Experimentally, undoped Zn2SiO4 (willemite, R-3) has a band gap of 5.4 eV. We ran LMBJ on a bismuth-for-zinc substitution (Bi_Zn) in Zn2SiO4-II (on 1 of 8 sublattice sites) and found that its calculated width of the largest electronic gap close to EF is 3.770 eV and its calculated gap between the highest occupied and lowest unoccupied levels is 0.000 eV.